Computed values

Within EV93, KRbPdH2 (Cmcm) is found to have a mean clamped-ion dielectric constant of 4.624 and a mean long-wavelength refractive index of 2.150.

Within r2SCAN, SnRaF₆ (No. 148) is found to have a softest optical mode frequency at q = 0 (negative if unstable) of 86.41 1/cm, a mean clamped-ion dielectric constant of 2.325, a mean long-wavelength refractive index of 1.525 and an optical anisotropy Δn (n_e − n_o) of 0.028.